Calculated properties

crystal & system & theory & mean lateral stress (at the highest normal stress, tension positive) [GPa] & shear stress on the boundary plane (at the highest normal stress) [GPa] \\
\hline
Σ5 (310)[001] symmetric tilt grain boundary in bcc Mo & tension normal to the boundary at 0 K, lateral lattice fixed, 26-site bicrystal, minimum width 3.2 Å, boundary spacing 13 Å, 450 eV cutoff & r2SCAN & 19.1 & 0.0 \\